DFT results

Compound, Symmetry, System, Functional, Remark, Result
ilmenite-type LiO3Ta(11-20) surface, "R-3, #148", 5.3-Å-thick slab, AM05, -, electron affinity 2.93 eV
Ga3As2Sb, Imm2, -, GGA-PBE, -, cell parameter a 4.189 Å; unit-cell parameter b 12.55 Å; cell length c 5.909 Å; D_calc 5.139 g/cm3; mean NN distance 2.527 Å; shortest interatomic distance d_min 2.503 Å
AlAs3GaIn2Sb, "Pm, #6", -, LDA, -, atomic volume 26.1 Å³ per atom
Al2GaNP2(11-20) surface, "P3m1, #156", 7.3-Å-thick slab, GGA-PBE, -, electron affinity 4.03 eV
NiPtRu2, "P3m1, #156", -, LDA, doubtful: it includes the strain energy of another functional's geometry, heat of formation 0.04 eV/atom
O3ScY, "C2/m, #12", -, RPBE, -, calculated min. direct gap 3.933 eV
HgAg3, Pm-3m, "(111) surface, 9.4 Å film", GGA-PBE, doubtful: it includes the strain energy of another functional's geometry, γ_surf 0.46 J m⁻²
B6N3PSb2, "P31m, #157", -, GGA-PBE, -, heat of formation 0.52 eV/atom